We ran r²SCAN+rVV10 on MgGa2SnN4 in I-42m, No. 121 (remark: the crystal is unstable) and found that its energy released on reaction with solid magnesium is 1.46 eV per Mg atom.
When Zr2Ge2SbTe in P4mm is calculated with r²SCAN+rVV10 (remark: the crystal is unstable), the energy released on reaction with solid magnesium is 1.20 eV per Mg atom.
We ran r²SCAN on Zr4BN3 in Pm-3m and found that its energy released on reaction with solid magnesium is 0.00 eV per Mg atom and its relative mass increase Δm/m_0 for the first Mg uptake step is 0.0 %.
When Sc3ReO in C2/m, No. 12 is calculated with r²SCAN (remark: the crystal is unstable), the energy released on reaction with solid magnesium is 0.32 eV per Mg atom.
When ThCuAs2 in P4/nmm, No. 129 is calculated with r²SCAN (remark: the crystal is unstable), the energy released on reaction with solid magnesium is 1.50 eV per Mg atom.
We ran r²SCAN on ScNiP in Pnma, No. 62 and found that its energy released on reaction with solid magnesium is 0.00 eV per Mg atom and its relative mass increase Δm/m_0 for the first Mg uptake step is 0.0 %.
We ran r²SCAN on Cu3ScO6 in Cmmm, No. 65 (remark: the crystal is unstable) and found that its energy released on reaction with solid magnesium is 6.94 eV per Mg atom.
When Y3Zr2N4 in P-3m1, No. 164 is calculated with r²SCAN+rVV10 (remark: the crystal is unstable), the energy released on reaction with solid magnesium is 1.05 eV per Mg atom.